Crystal, Case, Method, Remark, Result
lorándite TlAsS2 (001) contacted by tetragonal tungsten disilicide (101), -, r2SCAN+rVV10 with HSE06 band edges, this method failed a lab check: a barrier's change between two metals on one substrate, electron Schottky barrier 0.95 eV; hole Schottky barrier 1.20 eV
Te_Si substitutional impurity at the TiN(001)∥Si(001) interface, 2D concentration of 1.35×10¹⁴ atoms per cm², HSE06 hybrid DFT, a lone dopant may differ; an idealized interface; the same calculation in r2SCAN failed its lab check, "barrier height for electrons (Φ_B,n) 0.71 eV; SBH for holes 0.44 eV"
cobalt (0001)–1L arsenene interface, -, r2SCAN+rVV10 with HSE06 band edges, "this method failed a lab check: a barrier's change between two contacts, against spectra", electron Schottky barrier 0.746 eV; hole Schottky barrier 1.359 eV
amorphous Al0.8Si0.2O1.6/1L tungsten diselenide, -, r2SCAN with hybrid band edges, a learned potential made the glass; this method failed its lab check, CBM of Al0.8Si0.2O1.6 relative to WSe2 1.644 eV; VBM of WSe2 relative to Al0.8Si0.2O1.6 4.126 eV
half-Heusler LiAlSi (110) contacted by CsCl-type thorium monotelluride (100), -, r2SCAN+rVV10 with HSE06 band edges, this method failed a lab check: a barrier's change between two metals on one substrate, electron Schottky barrier -0.02 eV; hole Schottky barrier 0.48 eV
beryllium telluride (001) contacted by ScGa, -, r2SCAN with HSE06 band edges, this method failed its lab check, electron Schottky barrier 0.91 eV; hole Schottky barrier 1.50 eV
titanium nitride (001) bonded to yttrium fluoride (010), -, r2SCAN+rVV10 with HSE06 band edges, -, electron Schottky barrier 2.24 eV
Re on Ge(110), -, r2SCAN with HSE06 band edges, -, electron Schottky barrier 0.39 eV; hole Schottky barrier 0.26 eV
aluminum nitride (0001) contacted by NbRh, -, r2SCAN with HSE06 band edges, this method failed its lab check, electron Schottky barrier 2.87 eV; hole Schottky barrier 2.73 eV
iridium (001) bonded to tantalum pentoxide (100), -, r2SCAN+rVV10 with HSE06 band edges, -, electron Schottky barrier 1.62 eV
amorphous Ga0.8Zr0.2O1.6/4H-SiC, -, r2SCAN with hybrid band edges, a learned potential made the glass; this method failed a lab check: barrier for electrons, CBM of Ga0.8Zr0.2O1.6 relative to 4H-SiC -0.315 eV
trirutile zinc antimonate (100) contacted by rutile iridium oxide (100), -, r2SCAN+rVV10 with HSE06 band edges, this method failed a lab check: a barrier's change between two metals on one substrate, electron Schottky barrier 0.00 eV; hole Schottky barrier 2.81 eV
4H-SiC (000-1) contacted by Ca2In, -, r2SCAN with HSE06 band edges, this method failed its lab check, electron Schottky barrier 2.58 eV; hole Schottky barrier 0.56 eV
hexagonal zinc sulfide (0001)A [4H polytype] contacted by α-Ga (001), -, r2SCAN+rVV10 with HSE06 band edges, this method failed a lab check: a barrier's change between two metals on one substrate, electron Schottky barrier 1.73 eV; hole Schottky barrier 1.72 eV
"silicon (110) contacted by iridium monosilicide, with interfacial Se", -, r2SCAN with HSE06 band edges, this method failed its lab check, electron Schottky barrier 0.56 eV; hole Schottky barrier 0.56 eV
β-Ga2O3 (001) contacted by ruthenium diboride, -, r2SCAN with HSE06 band edges, this method failed its lab check, electron Schottky barrier 0.44 eV; hole Schottky barrier 3.74 eV
rhombohedral calcium carbonate (0001) contacted by trigonal titanium ditelluride (0001), -, r2SCAN+rVV10 with HSE06 band edges, this method failed a lab check: a barrier's change between two metals on one substrate, electron Schottky barrier 4.54 eV; hole Schottky barrier 2.59 eV
aluminum nitride (0001) contacted by titanium monoantimonide, -, r2SCAN with HSE06 band edges, this method failed its lab check, electron Schottky barrier 1.94 eV; hole Schottky barrier 3.67 eV
silver (111) bonded to Hf-terminated strontium hafnate (010), -, r2SCAN+rVV10 with HSE06 band edges, -, electron Schottky barrier 2.58 eV
chromium (110) bonded to cadmium fluoride (111), -, r2SCAN+rVV10 with HSE06 band edges, -, electron Schottky barrier 0.02 eV
C2/m Nb6C5(110) on Cmcm Ta3N5(001), -, r2SCAN+rVV10 with HSE06 band edges, this method failed a lab check: a barrier's change between two metals on one substrate, electron Schottky barrier 0.19 eV; hole Schottky barrier 2.05 eV
indium arsenide (110) contacted by thulium, -, r2SCAN with HSE06 band edges, this method failed a lab check: a barrier's change between two contacts on one III–V crystal; this method failed a lab check: a barrier's change between two nitrides or other such compounds on Si or Ge; 4f levels left out, electron Schottky barrier -0.46 eV; hole Schottky barrier 0.71 eV
Zn_Ga at the NiAl(001)/GaAs(001) interface, 2D concentration of 1.56×10¹⁴ atoms per cm², HSE06 hybrid DFT, a nearly equal site gives another shift; a lone dopant may differ; an idealized interface; the same calculation in r2SCAN failed its lab check on Si and Ge, "barrier height for electrons (Φ_B,n) 0.78 eV; SBH for holes 0.57 eV"
tetragonal InGaP2 (100) [zincblende (110)] contacted by hexagonal tantalum disilicide (10-10), -, r2SCAN+rVV10 with HSE06 band edges, this method failed a lab check: a barrier's change between two metals on one substrate, electron Schottky barrier 0.98 eV; hole Schottky barrier 0.80 eV
Fm-3m Rh(110) on F-43m BeS(110), -, r2SCAN+rVV10 with HSE06 band edges, this method failed a lab check: a barrier's change between two metals on one substrate, electron Schottky barrier 1.90 eV; hole Schottky barrier 2.18 eV
Pa-3 PdSb2(100) on F-43m BP(100), -, r2SCAN+rVV10 with HSE06 band edges, this method failed a lab check: a barrier's change between two metals on one substrate, electron Schottky barrier 1.32 eV; hole Schottky barrier 0.63 eV
silicon (110) contacted by TiCr2, -, r2SCAN with HSE06 band edges, this method failed its lab check, electron Schottky barrier 0.42 eV; hole Schottky barrier 0.70 eV
titanium (10-10)–1L tungsten diselenide interface, -, r2SCAN+rVV10 with HSE06 band edges, "the sheet didn't stay whole; this method failed a lab check: a barrier's change between two contacts, against spectra", electron Schottky barrier 0.873 eV; hole Schottky barrier 0.876 eV
"silicon (001) contacted by trimolybdenum silicide, with interfacial In", -, r2SCAN with HSE06 band edges, this method failed its lab check, electron Schottky barrier 0.52 eV; hole Schottky barrier 0.60 eV
Sn(100) on PbF2(110) (fluorite structure), -, r2SCAN+rVV10 with HSE06 band edges, -, electron Schottky barrier 2.22 eV
aluminum phosphide (001) contacted by nickel antimonide, -, r2SCAN with HSE06 band edges, this method failed a lab check: a barrier's change between two contacts on one III–V crystal; this method failed a lab check: a barrier's change between two nitrides or other such compounds on Si or Ge, electron Schottky barrier 0.84 eV; hole Schottky barrier 1.42 eV
HfGa3 on AlGaN2(000-1), -, r2SCAN with HSE06 band edges, this method failed its lab check, electron Schottky barrier 1.63 eV; hole Schottky barrier 2.56 eV